Compound  Space group  System  Method  Frequency below which heat is carried in 100 nm grains (50%) [cm-1]  Frequency below which heat is carried in 100 nm grains (90%) [cm-1]
rhombohedral Ni5O8  R-3m, #166  T = 600 K  r2SCAN+U  130  361
CsLuW2O8  P2/c  at 600 K  DFT (r2SCAN)  62  629
BaSr7MnTi7O24  R3m  at 300 K  r2SCAN+U  183  383
bowieite (Rh2S3)  -  T = 300 K  DFT (r2SCAN)  104  170
tetragonal Cu2BeGeTe4  I-4, #82  T = 300 K  r2SCAN+rVV10  52  97
cubic CoSc2O4  Fd-3m, #227  T = 300 K  r2SCAN+U  106  253
monoclinic CrP3O9  P2_1/c, #14  T = 300 K  r2SCAN+U  89  326
CaCuP4O12  C2/c  at 300 K  DFT (r2SCAN)  51  235
monoclinic Cu(OH)F  P2_1/c, #14  T = 300 K  r2SCAN+rVV10  70  158
rhombohedral CoAuS2  R-3m, #166  T = 600 K  DFT (r2SCAN)  146  252
tetragonal Cu2InGaSe4  I-4, #82  T = 300 K  DFT (r2SCAN)  43  91
LaNiB3O7  Cmme  at 300 K  r2SCAN+U  161  552
trigonal ScWMoO6  P-31c, #163  T = 300 K  r2SCAN+U  80  233
rhombohedral Sr3LaRhO6  R-3c, #167  T = 300 K  DFT (r2SCAN)  77  220
tetragonal GeS2  P4_2/nmc, #137  T = 300 K  r2SCAN+rVV10  92  160
orthorhombic MgZnSe2  Pmc2_1, #26  T = 300 K  r2SCAN+rVV10  62  120
GaAsO4  I41md  at 600 K  DFT (r2SCAN)  127  335
hexagonal WMoTe2Se2  P-6m2, #187  T = 600 K  r2SCAN+rVV10  71  111
orthorhombic HfGeS4  Cmc2_1, #36  T = 600 K  r2SCAN+rVV10  66  150
ScUS3  Cmcm  at 600 K  DFT (r2SCAN)  79  215
rhombohedral CaCo(CO3)2  R-3, #148  T = 600 K  r2SCAN+U  92  228
M'-type YbTaO4  -  T = 300 K  DFT (r2SCAN)  84  377
trigonal CoGeTeO6  P-31c, #163  T = 600 K  r2SCAN+U  98  291
cubic Cr3B7O13I boracite  -  T = 600 K  r2SCAN+U  79  722
orthorhombic K2PtSe2  Immm, #71  T = 300 K  r2SCAN+rVV10  56  118
monoclinic CuBS2  P2_1, #4  T = 300 K  DFT (r2SCAN)  59  204
monoclinic CaFeF4  C2/c, #15  T = 300 K  r2SCAN+U  80  251
rhombohedral BaNiMo2O8  R-3, #148  T = 600 K  r2SCAN+U  50  319
triclinic MgIn2(BO3)2  P-1, #2  T = 300 K  DFT (r2SCAN)  72  229
BaCaSi  Pnma  at 600 K  DFT (r2SCAN)  39  155
tetragonal BaAl4Sb2O12  I4/m, #87  T = 300 K  DFT (r2SCAN)  106  337
CoAlO3  R-3  at 600 K  r2SCAN+U  182  386